Calculated properties

Q: What does optB88-vdW give for NaLaHf2O6 (R3)?
A: The E_f is -3.61 eV atom⁻¹.

Q: What does DFT-PBEsol give for Hf5NbC3 (P31m)?
A: The E_f is -0.65 eV atom⁻¹.